Calculations on an In atom (bonded to 4 O; to 5 O without the defect; 2.43 Å from the defect) at an O vacancy (charge +2; the missing O was bonded to 3 In; nearest metals In at 2.4 Å, In at 2.6 Å, In at 2.9 Å, Zn at 3.1 Å and In at 4.0 Å) in low-density a-InGaZnO4 (ρ = 4.75 g/cm³) with HSE06 on r²SCAN geometries (remark: such values missed their lab check, which had only other elements; a learned potential made the glass) yield a ¹¹⁵In nuclear quadrupole coupling constant (C_Q) of 346 MHz.